{"formula": "amorphous In-Ga-O with In:Ga = 1:1", "case": "In atom (with a share of the trapped electrons; neighbours O at 2.06, 2.11 and 2.17 Å; nearest metal In at 2.70 Å; 5.11 Å from the defect) at interstitial H (charge -1; as a hydroxyl; nearest metals In at 2.6 Å, In at 2.7 Å, Ga at 2.8 Å, In at 2.8 Å and In at 3.0 Å)", "xc": "LAK on r2SCAN geometries", "remark": "such values missed their lab check, which had only other elements; a learned potential made the glass; the structure isn't a minimum in HSE06; metals trap two of the electrons, and in HSE06 such forms are almost never as stable as charge +1; includes a lasting rearrangement of the glass", "¹¹⁵In quadrupolar coupling constant C_Q [MHz]": -347, "η (EFG)": 0.79}
{"formula": "amorphous In2O3 (a-In2O3)", "case": "In atom (bonded to 6 O at 2.06 to 2.40 Å), melt-quench model no. 2, without defects", "xc": "r2SCAN with semicore states", "remark": "such values missed their lab check, which had only other elements; a learned potential made the glass", "¹¹⁵In quadrupolar coupling constant C_Q [MHz]": -105}
{"formula": "amorphous In-Ga-Zn oxide (In:Ga:Zn = 10:1:1)", "case": "In atom (bonded to 5 O; 3.47 Å from the defect) (the higher in coupling of 2 such) at interstitial H (charge -1; as a hydroxyl; nearest metals Zn at 2.5 Å, In at 2.6 Å, In at 2.6 Å, In at 3.0 Å and In at 3.3 Å)", "xc": "LAK on r2SCAN geometries", "remark": "such values missed their lab check, which had only other elements; a learned potential made the glass; it may ionize in a larger cell; metals trap two of the electrons, and in HSE06 such forms are almost never as stable as charge +1", "¹¹⁵In quadrupolar coupling constant C_Q [MHz]": 186}
{"formula": "amorphous In-Ga-Zn oxide (In:Ga:Zn = 4:1:1)", "case": "In atom (bonded to 6 O; 2.60 Å from the defect) at an O vacancy holding one H (charge +1; as H on metal; the missing O was bonded to 4 In; nearest metals In at 2.0 Å, In at 2.3 Å, In at 2.6 Å, In at 2.6 Å and In at 3.5 Å)", "xc": "HSE06 on r2SCAN geometries", "remark": "such values missed their lab check, which had only other elements; a learned potential made the glass", "¹¹⁵In quadrupolar coupling constant C_Q [MHz]": 294}
{"formula": "amorphous In-Zn-O with In:Zn = 2:1", "case": "In atom (bonded to 4 O; 2.74 Å from the defect) at interstitial H (charge -1; as H on metal; nearest metals In at 1.8 Å, In at 2.1 Å, In at 2.7 Å, Zn at 3.1 Å and Zn at 3.4 Å)", "xc": "HSE06 on r2SCAN geometries", "remark": "such values missed their lab check, which had only other elements; a learned potential made the glass; usually not the lowest form at this charge; the sign means little, as η is near 1", "¹¹⁵In quadrupolar coupling constant C_Q [MHz]": -207}
{"formula": "amorphous InGaZnO4 (cooled at 270 K/ps)", "case": "In atom (bonded to 5 O; to 6 O without the defect; 2.55 Å from the defect) at an O vacancy (charge 0; the missing O was bonded to 2 In and 1 Ga; nearest metals Ga at 1.6 Å, In at 1.7 Å, In at 2.5 Å, In at 3.5 Å and In at 3.5 Å)", "xc": "DFT-r2SCAN", "remark": "such values missed their lab check, which had only other elements; a learned potential made the glass", "¹¹⁵In quadrupolar coupling constant C_Q [MHz]": 274, "η (EFG)": 0.21}
{"formula": "amorphous In-Ga-Zn oxide (In:Ga:Zn = 5:1:3)", "case": "In atom (bonded to 5 O and 1 H; to 6 O without the defect; 2.22 Å from the defect) at an O vacancy holding one H (charge +1; as H on metal; the missing O was bonded to 3 In and 1 Ga; nearest metals Ga at 1.8 Å, In at 2.2 Å, In at 2.3 Å, In at 2.3 Å and In at 3.4 Å)", "xc": "HSE06 on r2SCAN geometries", "remark": "such values missed their lab check, which had only other elements; a learned potential made the glass", "¹¹⁵In quadrupolar coupling constant C_Q [MHz]": 276}
{"formula": "a-In–Ga–Zn–O with cation ratio In:Ga:Zn = 4:2:3", "case": "In atom (bonded to 5 O; 3.61 Å from the defect) at an O vacancy (charge +2; the missing O was bonded to 1 In, 1 Ga and 1 Zn; nearest metals Zn at 2.2 Å, In at 2.2 Å, Ga at 2.3 Å, Zn at 3.3 Å and In at 3.4 Å)", "xc": "DFT-r2SCAN", "remark": "such values missed their lab check, which had only other elements; a learned potential made the glass", "¹¹⁵In quadrupolar coupling constant C_Q [MHz]": 167, "η (EFG)": 0.37}
{"formula": "amorphous In-Ga-O with In:Ga = 3:1", "case": "In atom (bonded to 5 O and 1 H; to 6 O without the defect; 1.99 Å from the defect) at an O vacancy holding one H (charge +1; as H on metal; the missing O was bonded to 2 In and 2 Ga; nearest metals Ga at 2.0 Å, In at 2.1 Å, Ga at 2.3 Å, In at 2.7 Å and Ga at 3.3 Å)", "xc": "DFT-r2SCAN", "remark": "such values missed their lab check, which had only other elements; a learned potential made the glass", "¹¹⁵In quadrupolar coupling constant C_Q [MHz]": -170, "η (EFG)": 0.29}
{"formula": "a-In–Ga–Zn–O with cation ratio In:Ga:Zn = 3:1:2", "case": "In atom (bonded to 5 O; 3.20 Å from the defect) at interstitial H (charge -1; as a hydroxyl; nearest metals In at 2.4 Å, In at 2.5 Å, Ga at 2.6 Å, Zn at 2.7 Å and Zn at 2.8 Å)", "xc": "LAK on r2SCAN geometries", "remark": "such values missed their lab check, which had only other elements; a learned potential made the glass; metals trap two of the electrons, and in HSE06 such forms are almost never as stable as charge +1", "¹¹⁵In quadrupolar coupling constant C_Q [MHz]": -172}
{"formula": "a-In–Ga–Zn–O with cation ratio In:Ga:Zn = 2:1:3", "case": "In atom (bonded to 4 O and 1 H; to 5 O without the defect; 1.79 Å from the defect) at an O vacancy holding one H (charge +1; as H on metal; the missing O was bonded to 2 In and 2 Zn; nearest metals In at 1.9 Å, Zn at 1.9 Å, In at 2.4 Å, Zn at 2.4 Å and Zn at 3.7 Å)", "xc": "HSE06 on r2SCAN geometries", "remark": "such values missed their lab check, which had only other elements; a learned potential made the glass", "¹¹⁵In quadrupolar coupling constant C_Q [MHz]": -283}
{"formula": "amorphous In-Ga-Zn oxide (In:Ga:Zn = 3:1:1)", "case": "In atom (bonded to 5 O; 3.81 Å from the defect) at an O vacancy (charge +2; the missing O was bonded to 2 In, 1 Ga and 1 Zn; nearest metals Zn at 2.1 Å, In at 2.4 Å, Ga at 2.5 Å, In at 2.7 Å and Zn at 3.3 Å)", "xc": "DFT-r2SCAN", "remark": "such values missed their lab check, which had only other elements; a learned potential made the glass; includes a lasting rearrangement of the glass", "¹¹⁵In quadrupolar coupling constant C_Q [MHz]": 153, "η (EFG)": 0.62}
{"formula": "a-In–Ga–Zn–O with cation ratio In:Ga:Zn = 2:1:1", "case": "In atom (bonded to 4 O; to 5 O without the defect; 2.65 Å from the defect) at an O vacancy holding one H (charge +1; as H on metal; the missing O was bonded to 3 In and 1 Ga; nearest metals In at 2.0 Å, Ga at 2.0 Å, In at 2.7 Å, In at 3.3 Å and Ga at 3.6 Å)", "xc": "HSE06 on r2SCAN geometries", "remark": "such values missed their lab check, which had only other elements; a learned potential made the glass", "¹¹⁵In quadrupolar coupling constant C_Q [MHz]": 360}
{"formula": "a-In–Ga–Zn–O with cation ratio In:Ga:Zn = 1:1:4", "case": "In atom (bonded to 5 O; 2.83 Å from the defect) at interstitial H (charge -1; as H on metal; nearest metals Zn at 1.7 Å, Zn at 1.7 Å, In at 2.8 Å, Ga at 3.0 Å and Zn at 3.4 Å)", "xc": "DFT-r2SCAN", "remark": "such values missed their lab check, which had only other elements; a learned potential made the glass; usually not the lowest form at this charge; the sign means little, as η is near 1", "¹¹⁵In quadrupolar coupling constant C_Q [MHz]": 221, "η (EFG)": 1}
{"formula": "a-In–Ga–Zn–O with cation ratio In:Ga:Zn = 2:1:2", "case": "In atom (bonded to 5 O; 2.62 Å from the defect) at an O vacancy holding two H (charge +2; as one H on metal and a hydroxyl; the missing O was bonded to 1 In, 1 Ga and 2 Zn; nearest metals Zn at 1.8 Å, Zn at 2.0 Å, Ga at 2.2 Å, In at 2.9 Å and Zn at 3.3 Å)", "xc": "LAK on r2SCAN geometries", "remark": "such values missed their lab check, which had only other elements; a learned potential made the glass; the sign means little, as η is near 1", "¹¹⁵In quadrupolar coupling constant C_Q [MHz]": -184}
{"formula": "amorphous In-Ga-Zn oxide (In:Ga:Zn = 1:1:2)", "case": "In atom (bonded to 5 O; to 6 O without the defect; 3.80 Å from the defect) at interstitial H (charge -1; as a hydroxyl; nearest metals Ga at 2.5 Å, Zn at 2.8 Å, In at 2.9 Å, Ga at 3.0 Å and Zn at 3.3 Å)", "xc": "HSE06 on r2SCAN geometries", "remark": "such values missed their lab check, which had only other elements; a learned potential made the glass; metals trap two of the electrons, and in HSE06 such forms are almost never as stable as charge +1; includes a lasting rearrangement of the glass", "¹¹⁵In quadrupolar coupling constant C_Q [MHz]": -261}